Computed values

(10-10)-oriented hexagonal WNi2 surface [P6/mmm], thickness t = 14.0 Å | r²SCAN | surface formation energy 2.93 J m⁻²
hexagonal TiVInC [P63mc] | r²SCAN | E_f -0.64 eV atom⁻¹
(101)-oriented tetragonal Nb2Rh surface [I4/mcm], thickness t = 6.0 Å | r²SCAN+SOC | theoretical energy gap 0.00 eV
(101)-oriented tetragonal Hf3Zn2 surface [P4/mmm], thickness t = 9.5 Å | r²SCAN | surface formation energy 2.04 J m⁻²
trigonal ordered Mg2Sn0.5Si0.5O4 [P3m1] | DD-PBE0 | theoretical widest band gap in the vicinity of the Fermi level 6.367 eV | theoretical energy gap between occupied and unoccupied states 6.367 eV
(11-20)-oriented trigonal SrCoAsO6 surface [P312], thickness t = 7.3 Å | PBEsol+U | net magnetic moment μ 0.22 μB/atom
orthorhombic TiSi [Cmcm] | HSE06 | theoretical energy gap 0.00 eV; vs experimental value: TiSi (Pnma): band gap 0 eV (metallic, no gap)
cubic La3TlC [Pm-3m], neutral vacant C site, 35-atom supercell, referenced to the pure elements | HSE06 (remark: doubtful: it includes the strain energy of another functional's geometry) | energy of formation -0.18 eV